First-principles data

We ran PBE on LaZnSbSe (P4/nmm) (remark: doubtful) and found that its near-Fermi-level density of states (DOS, window half-width ≈ 0.2 eV) is 0.185 states/eV per atom.
We ran LDA (VWN) on HfTiGe$_2$ (R$\bar{3}$m, #166) and found that its near-Fermi-level density of states (DOS, window half-width ≈ 0.2 eV) is 0.293 states/eV per atom and its average Fermi velocity is 3.843 10⁵ m/s.
When fcc Au ((001) plane strained biaxially by -0.8%) is calculated with PBEsol, the near-Fermi-level density of states (DOS, window half-width ≈ 0.2 eV) is 0.284 states/eV per atom, the average Fermi velocity is 13.37 10⁵ m/s, the strain energy E$_s$ is 0.523 meV per atom and the average in-plane normal stress (+ tensile, − compressive) is -0.743 GPa.
When CuS (P6$_3$mc, #186) is calculated with revTPSS, the near-Fermi-level density of states (DOS, window half-width ≈ 0.2 eV) is 0.803 states/eV per atom.
We ran PBE on Hf$_2$ZrC$_3$ (I4/mmm, #139) (constrained to the Hf$_2$TaC$_3$ lattice) and found that its near-Fermi-level density of states (DOS, window half-width ≈ 0.2 eV) is 0.135 states/eV per atom, its free-carrier plasma energy averaged over all directions is 3.151 eV, its basal-plane Drude plasma energy ħω_p is 3.158 eV, its intraband plasma frequency ω$_p$ (E ∥ c) is 3.137 eV, its ρ × λ (directional average) is 32.39 10⁻¹⁶ Ω m² and its product of resistivity and electron mean free path in the ab plane is 32.35 10⁻¹⁶ Ω m².
We ran PBE on InGa$_3$N$_2$As$_2$ (Pm, #6) (under an applied pressure of 4 GPa) and found that its near-Fermi-level density of states (DOS, window half-width ≈ 0.2 eV) is 0.119 states/eV per atom.
We ran LDA on KSrFe$_4$As$_4$ (C2/m, #12) (uniaxially strained by +1% along [001]) and found that its near-Fermi-level density of states (DOS, window half-width ≈ 0.2 eV) is 0.780 states/eV per atom.
We ran PBEsol on FeMn2Pt (Pmmm) (remark: not the ground state; doubtful) and found that its near-Fermi-level density of states (DOS, window half-width ≈ 0.2 eV) is 1.041 states/eV per atom, its average Fermi velocity is 2.976 10⁵ m/s, its spin polarization near the Fermi level is 39.37 % and its largest local magnetic moment (spin contribution) is 1.386 Bohr magnetons.
We ran PBEsol on Sc3Nb3Bi2 (Amm2) (at 2 GPa) and found that its near-Fermi-level density of states (DOS, window half-width ≈ 0.2 eV) is 0.903 states/eV per atom.
We ran revPBE on AuTlTe$_2$ (I$\bar{4}$m2, #119) ((001) plane strained biaxially by -1.5%) (remark: doubtful: the average over energy may be far from the value at the Fermi level itself, and can even change the other way) and found that its near-Fermi-level density of states (DOS, window half-width ≈ 0.2 eV) is 0.480 states/eV per atom.
When Zn$_3$As$_2$ (Pn$\bar{3}$m, #224) is calculated with LDA (remark: doubtful), the near-Fermi-level density of states (DOS, window half-width ≈ 0.2 eV) is 0.174 states/eV per atom.
We ran PBEsol on body-centered cubic La and found that its near-Fermi-level density of states (DOS, window half-width ≈ 0.2 eV) is 2.812 states/eV per atom and its average Fermi velocity is 3.083 10⁵ m/s.